Task: estimate the r²SCAN+rVV10 result for a surface Hf atom (bonded to 6 O, and to F of the adsorbate; 1.9 Å below the adsorbate-free surface's top heavy atom) beside intact adsorbed CHF3 on hydroxyl-covered monoclinic HfO2(-111) with OH densities of 2.3 nm⁻² (terminal) and 2.3 nm⁻² (bridging) (adsorbed at a surface density of 0.76 × 10¹⁴ per cm²).
Answer: smallest bond length d(Hf–O) 2.00 Å, longest Hf–O bond 2.23 Å and hafnium–fluorine bond distance to the adsorbate 2.45 Å